Calculated properties

Br6 Li2 Ru1 (P-31m) was studied in r2SCAN+D3(BJ)-ATM, where its degree of spin polarisation around EF equals -100 % and its largest local magnetic moment (spin contribution) equals 1.437 μ_B.
the Cr3 Mo1 Rh4(100) surface (I4/mmm) (7.5 Å film) was studied in DFT (LDA) (remark: not the ground state; doubtful: the run may have ended in a false, metastable or unconverged electronic or spin state), where its degree of spin polarisation around EF equals 2.66 %.
Within DFT-PBEsol, the point defect Gd_{W} in W (Im-3m) (1 in 32) is found to have a degree of spin polarisation around EF of -3.10 %, a total magnetization of the cell of 6.891 μ_B and a largest local magnetic moment (spin contribution) of 6.876 μ_B.
The neutral point defect Sr_{Na} in Na1 O6 Ru2 Sr1 (Pmc2_1) (40-atom cell) was studied in DFT-HSE06 (remark: doubtful), where its degree of spin polarisation around EF equals -99.98 %.
Within DFT-r2SCAN, CuPtF6 (P-31c) is found to have a degree of spin polarisation around EF of -99.86 % and a largest local magnetic moment (spin contribution) of 0.802 μ_B.
Within DFT-HSE06, the point defect Ca_{La} in rhombohedral LaNiO3 (1 in 8) is found to have a degree of spin polarisation around EF of 100 %, a total magnetization of the cell of 7 μ_B and a largest local magnetic moment (spin contribution) of 1.161 μ_B.
Within DFT-r2SCAN, the Fe3 Ni1 Pt2(110) surface (P4/mmm) (3.7 Å film) (remark: doubtful) is found to have a degree of spin polarisation around EF of -57.72 %.
Within DFT-r2SCAN, the neutral point defect v_{V} (next to 8 Pd and 4 V) in Pd5 V3 (Cmmm) (32-atom cell) (remark: doubtful) is found to have a degree of spin polarisation around EF of 42.82 % and a largest local magnetic moment (spin contribution) of 1.957 μ_B.
Within DFT-HSE06, the neutral point defect Hf_{Fe} in Fe1 Hf2 Mn3 (R-3m) (24-atom cell) is found to have a degree of spin polarisation around EF of -11.80 %, a total magnetization of the cell of 33.87 μ_B and a largest local magnetic moment (spin contribution) of 3.354 μ_B.
The neutral point defect Mn_{Pd} in Ge2 Mn1 Pd1 Sr1 (I-4m2) (25-atom cell) was studied in DFT-r2SCAN (remark: doubtful: the run may have ended in a false, metastable or unconverged electronic or spin state), where its degree of spin polarisation around EF equals 19.14 % and its total magnetization of the cell equals 22.49 μ_B.
Within DFT (LDA), the Cu4 Ni1 Rh1(110) surface (P4/mmm) (3.6 Å film) is found to have a degree of spin polarisation around EF of -42.71 % and a largest local magnetic moment (spin contribution) of 0.462 μ_B.
Within DFT-r2SCAN, the neutral point defect V_{Eu} in Ag1 Eu1 P1 (P6_3/mmc) (24-atom cell) is found to have a degree of spin polarisation around EF of 96.54 %, a total magnetization of the cell of 47.22 μ_B and a largest local magnetic moment (spin contribution) of 6.799 μ_B.